DFT results

Compound	Symmetry	System	Functional	Remark	Result
CaTiO$_3$ in the perovskite structure with 1 Nd and 1 Al substituting for Ca and Ti, respectively, per 8 f.u.	-	stress-free P1 structure, one SQS configuration, axes of the pseudocubic cell with a ≤ b ≤ c	r2SCAN+rVV10	this method missed its lab check; the perovskite cell's tilts and polarity may come from its cation order; the cell is polar, so this may be a frozen ferroelectric's response	soft-mode frequency along a 71 cm-1; soft-mode frequency along b 71 cm-1; soft-mode frequency along c 101 cm-1; soft-mode share of the ionic permittivity along a 0.24; soft-mode share of the ionic permittivity along b 0.32; soft-mode share of the ionic permittivity along c 0.16
amorphous mixed oxide of indium, gallium and zinc in the atomic proportions 1:1:2	-	Zn atom (bonded to 4 O; 3.52 Å from the defect) at an O vacancy (charge 0; the missing O was bonded to 1 In, 1 Ga and 2 Zn; nearest metals Zn at 1.8 Å, In at 1.9 Å, Zn at 1.9 Å, Ga at 2.5 Å and Zn at 3.4 Å)	DFT (r2SCAN)	such values missed their lab check; a learned potential made the glass; the sign means little, as η is near 1	quadrupole coupling C_Q of ⁶⁷Zn -12.3 MHz; field-gradient asymmetry η 0.90
the aqueous cleavage of the Nb-O bond of NbO(OH)2-ONbO(OH)2 (a cluster model of Nb2O5) by water	-	3 further explicit waters, in pure water, hydrolysis	B3LYP-D4/C-PCM	this method missed its lab check; the metal has fewer neighbors than in many solids, so may react far more easily than its film; the metal may hold too few waters; ωB97M-V's barriers on metals are below measured ones; forms with a further bridge, which can be much lower, were left out	Gibbs energy rise at 25 °C (between the two points that set ωB97M-V's barrier) 37.6 kJ/mol
zinc blende ZnS	-	point defect Ni$_{\mathrm{Zn}}$, total magnetic moment 2 μB for q = 0 and 1 μB for q = -1	DD-r2SCAN	such values missed their lab check	vertical emission energy if radiative (electron capture at charge 0) 0.89 eV; vertical photoionization energy (electron release from charge -1) 1.42 eV; vertical emission energy if radiative (hole capture at charge -1) 2.52 eV; vertical photoionization energy (hole release from charge 0) 3.04 eV
gaseous InC4H12Sb in the saturated vapor over solid In3(C2H6Sb)3(Me)6 (C2H6Sb has SMILES [CH3][Sb-][CH3])	-	molecular crystal in the P21/c structure, primitive cell of 4 formula units	r2SCAN+rVV10//rev-vdW-DF2	the same calculation in rev-vdW-DF2 missed its lab check on differences between like compounds; melting and decomposition are ignored; a very soft mode may overstate the entropy and pressure	mole fraction (at the temperature where the vapor pressure is 1 Torr) 0.0016
HfZrO4	Pc	Y on Hf's site next to interstitial H, an ordered alloy, in its lowest form at each charge	DFT (r2SCAN)	not checked against measurements	relaxation volume (charge -2, Fermi level at the valence band top) 9.9 Å³; relaxation volume (charge -2, Fermi level at the conduction band bottom) 5.7 Å³; slope of the formation energy with tensile biaxial strain in the (001) plane (charge -2, Fermi level at the valence band top) -88 meV/%; slope of the formation energy with tensile strain under uniaxial stress along [100] (charge -2, Fermi level at the valence band top) 23 meV/%
SiO$_2$/Si(001) interface at a compressive biaxial strain of 1.5%	-	Si atom (bonded to 4 O at 1.61 to 1.62 Å; bonded to the added O; 4.7 Å into the amorphous SiO2 from the interface) at interstitial O (charge -1; spin moment 1 μB; 4.1 Å into the amorphous SiO2 from the interface) in a stack	PBEsol ΔSCF on HSE06 geometries	atoms' shifts narrowly missed their lab check; one small model of the interface; includes a wider rearrangement of the stack; atoms move off their sites; a lower structure may be missing; the frozen core made Si's shifts 12% too large in test molecules	final-state (screening) part of the Si 2p shift (relative to the same atom without the defect) 0.09 eV
Co(Me-amd)2 adsorbed on Co/Si-terminated CoSi(100) precovered with 2.6 Me-amd per nm²	-	1.56 nm² cell, Me-amd: N,N'-dimethylacetamidinate	r2SCAN+rVV10//rev-vdW-DF2	the same calculation in rev-vdW-DF2 missed its lab check on clean surfaces; the surface itself rearranges; the energy of spin polarization is rev-vdW-DF2's; the layer rearranges into a higher form than its reference, and a lower one may exist; the slab's lower magnetic state isn't used; may be bound too weakly, as this method favours another spin	adsorption energy (negative if bound) -1.19 eV; change in adsorption energy from the clean surface (positive if weaker) 3.79 eV
MgF2(110)	-	ligand transfer F* + AlCl2(CH3) → Cl* + AlFCl(CH3), which hands Cl to a top Mg atom (originally bonded to 5 F), 1.58 nm² cell	ωB97M-V//r2SCAN+rVV10	not checked against measurements; the ligand ends on another atom	reaction energy (from the separated reactants to the separated products) 0.08 eV
Si on C's site near the interface of nitrided SiO2 on the polar faces of 4H-SiC	-	0.7 Å into the 4H-SiC from interface 1, the Si face, (0001), of 4H-SiC against nitrided SiO2, at a site bonded to 4 Si	TASK	one site in one model; includes a wider rearrangement of the stack; its rebonding leaves an atom further out short of a bond; the same calculation in HSE06 missed its lab check	effective correlation energy U (charge +2) 1.31 eV
[Zn(C$_7$H$_3$NO$_4$)(H$_2$O)$_4$](aq)	-	octahedral, singlet, ligand bound by 1 carboxyl O and 1 ring N; ligand, in any protonation state: dipicolinate	B3LYP-D4/C-PCM with no outer waters	-	bond length from Zn to the ligand's carboxyl O 2.048 Å; bond length from Zn to the ligand's ring N 2.183 Å; shortest bond length from Zn to water 2.141 Å; longest bond length from Zn to water 2.188 Å
ruthenium monosilicide (RuSi)	Pm-3m, No. 221	vacancy-mediated W diffusion, substituting for Si, as a complex with a vacant Si site	DFT (r2SCAN)	this method missed its lab check; may not be converged with the cell's size; an upper bound	activation energy of diffusion at a fixed vacancy concentration 3.42 eV
Pt substituting for one N atom in the outermost layer of the TiN(100) surface	-	Pt shifts off the site during geometry optimization	RPBE on rescaled rev-vdW-DF2 geometries	the same calculation in rev-vdW-DF2 missed its lab check on pure metals	substitution energy (Pt taken from solid Pt, N returned to gaseous NH3 minus 3/2 H2) 0.68 eV; segregation energy (from the like site 4.3 Å deep, negative if this site is favored) -4.86 eV
a single Rh adatom at an A step (with a square microfacet) of Pd(111)	-	-	r2SCAN+rVV10	this method missed its lab check on barriers; the adatom is metastable, as it's lower once it enters or rearranges the surface; the slab's magnetism may be an artefact	hopping barrier on the upper terrace 0.051 eV; hopping barrier along the step's foot 0.579 eV; barrier for descending the step by a hop, from its upper edge 0.638 eV; Ehrlich-Schwoebel barrier by a hop (descent saddle less terrace saddle) 0.674 eV; barrier for descending the step by exchange, from its upper edge 0.083 eV; Ehrlich-Schwoebel barrier by exchange (descent saddle less terrace saddle) 0.119 eV
the gas-phase protolysis W(NH2)3Cl3 + NH3 → W(NH2)4Cl2 + HCl	-	-	transition-state theory with Eckart tunneling on ωB97M-V//ωB97X-D3(BJ) (ωB97X-V for some structures)	this method missed its lab check on rates	log10 of the reaction probability per collision (100 °C, high-pressure limit) -7.7; log10 of the reaction probability per collision (200 °C, high-pressure limit) -6.9; log10 of the reaction probability per collision (300 °C, high-pressure limit) -6.4; log10 of the reaction probability per collision (400 °C, high-pressure limit) -6.1
hydroxylated monoclinic HfO2(-111), with 2.3 terminal OH and 2.3 bridging OH per nm²	-	O atom (in C5H13O2Si; bonded to C and Si, and to Hf of the surface; one of 2 alike) of the adsorbed product of the step O-H* + Si(nPr)(OMe)3 → O-Si(nPr)(OMe)2* + MeOH, coverage 0.76 per nm²	PBEsol ΔSCF on r2SCAN+rVV10 geometries	not checked against measurements; the product may have lower forms	core-level O 1s binding-energy shift (relative to O bonded to C and Si in gaseous Si(nPr)(OMe)3) -0.49 eV